1. hafnium diboride (HfB2) (P6/mmm), vacancy-mediated Bi diffusion, substituting for Hf, as a complex with a vacant Hf site: DFT (r2SCAN) Bader charge of Bi (at the transition state) 0.60 e, magnetic moment of Bi (at the transition state) 0 μB, relaxation volume (at the transition state) 12.4 Å³, shortest Bi-B distance (at the transition state) 2.43 Å, shortest Bi-Hf distance (at the transition state) 2.65 Å
2. W (Im-3m), Bi migration by the vacancy mechanism, on W's site, paired with a vacancy of W: DFT (r2SCAN) Bader charge of Bi (at the transition state) -0.23 e, magnetic moment of Bi (at the transition state) 0 μB, relaxation volume (at the transition state) 1.7 Å³, shortest Bi-W distance (at the transition state) 2.79 Å